Simulation summary

* Al3Zr (I4/mmm), Mg on Zr's site, D023 structure: r²SCAN (remark: not checked against measurements) defect formation energy relative to the lowest-energy Mg site at the Al-rich limit where a native defect becomes spontaneous 0.00 eV, defect formation energy relative to the lowest-energy Mg site at the Zr-rich limit where a native defect becomes spontaneous 2.58 eV, formation energy relative to the most stable Mg site, at the midpoint of the chemical potential range 0.71 eV
* trigonal Ni-Al compound Ni2Al3 (#164), interstitial Mg: r²SCAN (remark: not checked against measurements) defect formation energy relative to the lowest-energy Mg site at the Ni-rich limit where a native defect becomes spontaneous 0.25 eV, defect formation energy relative to the lowest-energy Mg site at the Al-rich limit where a native defect becomes spontaneous 0.00 eV, formation energy relative to the most stable Mg site, at the midpoint of the chemical potential range 0.00 eV
* tetragonal Ru-Al compound Ru2Al3 (#139), Mg atom occupying an Al lattice site, aluminum site at Wyckoff position 4e: RPBE (remark: not checked against measurements) defect formation energy relative to the lowest-energy Mg site at the Ru-rich limit where a native defect becomes spontaneous 0.00 eV, defect formation energy relative to the lowest-energy Mg site at the Al-rich limit where a native defect becomes spontaneous 0.86 eV, formation energy relative to the most stable Mg site, at the midpoint of the chemical potential range 0.00 eV